Computed values

Compound & Symmetry & Functional & Elastic constant C44 [GPa] & Poisson's ratio (Hill average) & Longitudinal speed of sound in a polycrystal [km/s] & Transverse speed of sound in a polycrystal [km/s] & Elastic Debye temperature [K] \\
\hline
CoAl$_{2}$ & No. 225 & PBEsol & 49.67 & 0.315 & 6.788 & 3.527 & 480.4 \\
Ti$_{3}$MoSe$_{6}$ & No. 148 & SevenNet-l3i5 (machine-learned potential) & 52.28 & 0.257 & 4.492 & 2.570 & 310.9 \\
CaK$_{2}$Se$_{2}$ & No. 164 & PET-OMAD-S (machine-learned potential) & 15.23 & 0.290 & 3.498 & 1.902 & 201.6 \\
Pb$_{2}$ZnSnTe$_{4}$ & No. 123 & PET-MAD-S 1.6 (machine-learned potential) & 11.12 & 0.278 & 3.074 & 1.705 & 178.2 \\